Computed values

Cu3AsSe4 (P-43m), P substituting for Se, 12.5% P
functional: DFT (PBEsol)
N(E) within ~0.4 eV of EF: 0.465 states/eV per atom

ZrGa2-type TiAl2, substitutional Na on the Ti site, 1-in-12 replacement
functional: r2SCAN meta-GGA
N(E) within ~0.4 eV of EF: 0.460 states/eV per atom

RuPt2Ni2Al5 (P4mm), neutral Ni vacancy (14-fold site), simulation box of 40 atoms
functional: r²SCAN+rVV10
N(E) within ~0.4 eV of EF: 0.372 states/eV per atom

ordered Ba0.75Ca0.25Mg (P4/mmm), substitutional Mn on the Mg site (9-fold site), 1-in-16 replacement
functional: r2SCAN meta-GGA
N(E) within ~0.4 eV of EF: 0.897 states/eV per atom
spin polarization P close to the Fermi level: -0.54 %
total magnetic moment per cell: 4.89 Bohr magnetons
maximum local spin moment: 4.892 Bohr magnetons

TiCo3Al2 (Cmmm), neutral Ti-on-Al antisite (site 3 of 3), simulation box of 36 atoms
functional: DFT (PBEsol)
N(E) within ~0.4 eV of EF: 0.595 states/eV per atom
spin polarization P close to the Fermi level: 20.54 %
total magnetic moment per cell: 6.084 Bohr magnetons
maximum local spin moment: 0.466 Bohr magnetons

Ti2Ir6B (P4/mmm), neutral Ir vacancy (13-fold site), simulation box of 36 atoms
functional: DFT (PBEsol)
N(E) within ~0.4 eV of EF: 0.406 states/eV per atom

Hf5AlSn2 (C2/c), neutral Hf vacancy (6-fold site), simulation box of 32 atoms
functional: optB88-vdW
N(E) within ~0.4 eV of EF: 0.930 states/eV per atom

ScCu2Ga3 (P6/mmm)
functional: LDA (VWN)
N(E) within ~0.4 eV of EF: 0.315 states/eV per atom

Ta6Nb (R-3), neutral Ta-on-Nb antisite, simulation box of 35 atoms
functional: r2SCAN meta-GGA
N(E) within ~0.4 eV of EF: 1.294 states/eV per atom

Mo4C3Si (Pmm2), neutral interstitial N, simulation box of 32 atoms
functional: DFT (PBEsol)
N(E) within ~0.4 eV of EF: 0.330 states/eV per atom

La8AsP3Te4 (R-3m), neutral native P interstitial, simulation box of 32 atoms
functional: optPBE-vdW
N(E) within ~0.4 eV of EF: 0.441 states/eV per atom

RhCo2Ni3Al6 (Amm2), neutral Rh-on-Co antisite (site 1 of 2), simulation box of 24 atoms
functional: r2SCAN meta-GGA
N(E) within ~0.4 eV of EF: 0.443 states/eV per atom

MnPd12Sb3 (P4/mmm), neutral Sb vacancy (site 2 of 2), 32-atom cell
functional: mBEEF
N(E) within ~0.4 eV of EF: 0.563 states/eV per atom
spin polarization P close to the Fermi level: -6.90 %
total magnetic moment per cell: 10.81 Bohr magnetons
maximum local spin moment: 4.268 Bohr magnetons

Ca2PdAu3In2 (P3m1), neutral Ca vacancy (14-fold site), simulation box of 32 atoms
functional: rMS-RPBEl
N(E) within ~0.4 eV of EF: 0.429 states/eV per atom

In3S4 (Fd-3m)
functional: HSE06 hybrid DFT
N(E) within ~0.4 eV of EF: 0.296 states/eV per atom

MgInAl (I4mm), neutral Mg-on-Al antisite, simulation box of 27 atoms
functional: OFR2
N(E) within ~0.4 eV of EF: 0.438 states/eV per atom

Mo7Cr (R-3m)
functional: DFT (PBEsol)
N(E) within ~0.4 eV of EF: 0.736 states/eV per atom

ScUCo3Ge (P63mc)
functional: PBEsol+SOC
N(E) within ~0.4 eV of EF: 1.178 states/eV per atom
formation energy referenced to the P63/mmc phases of U2Co3Ge and Sc2Co3Ge: 45.09 meV atom⁻¹

TiAlTa2C4 (P2/m), neutral Ti-on-Al antisite, 32-atom cell
functional: HSE06 hybrid DFT
N(E) within ~0.4 eV of EF: 0.189 states/eV per atom

V3W (Fm-3m), neutral V vacancy (next to 4 V and 4 W), 32-atom cell
functional: r2SCAN meta-GGA
N(E) within ~0.4 eV of EF: 1.248 states/eV per atom

Sc3RuAl2 (P4/mmm), substitutional Ni on the Ru site, 1-in-4 replacement
functional: HSE12
N(E) within ~0.4 eV of EF: 0.280 states/eV per atom

B2 NiAl (Pm-3m), W substituting for Ni, 1 in 16
functional: r2SCAN meta-GGA
N(E) within ~0.4 eV of EF: 0.467 states/eV per atom

YAu2Al3 (P6/mmm), substitutional Sn on the Al site, 1-in-18 replacement
functional: WC
N(E) within ~0.4 eV of EF: 0.307 states/eV per atom

Zr3IrGa5 (P31m), neutral Zr vacancy, 27-atom cell
functional: DFT (PBEsol)
N(E) within ~0.4 eV of EF: 0.348 states/eV per atom

MgIr4Zn2Ga (P4/mmm), neutral Zn vacancy (site 1 of 2), simulation box of 32 atoms
functional: r2SCAN meta-GGA
N(E) within ~0.4 eV of EF: 0.670 states/eV per atom

A15 Ta3Au (Pm-3n), substitutional Zn on the Au site, 1-in-8 replacement
functional: HSE06 hybrid DFT
N(E) within ~0.4 eV of EF: 0.794 states/eV per atom

SrZn3Sb3 (R-3), neutral Sr vacancy, 28-atom cell
functional: r2SCAN meta-GGA
N(E) within ~0.4 eV of EF: 0.452 states/eV per atom

ZrIrNiAl (F-43m)
functional: rMS-RPBEl
N(E) within ~0.4 eV of EF: 0.654 states/eV per atom

Ta2CuS4 (P3m1), substitutional C on the S site (site 4 of 4), 1-in-16 replacement
functional: DFT-LDA
N(E) within ~0.4 eV of EF: 0.426 states/eV per atom

IrRh7 (Fm-3m)
functional: N12
N(E) within ~0.4 eV of EF: 1.417 states/eV per atom

V6Mo5Ir (Immm), neutral Mo-on-vanadium antisite (8-fold site), simulation box of 24 atoms
functional: r2SCAN meta-GGA
N(E) within ~0.4 eV of EF: 0.545 states/eV per atom

CrB-type niobium monoboride
functional: HISS+SOC
N(E) within ~0.4 eV of EF: 0.188 states/eV per atom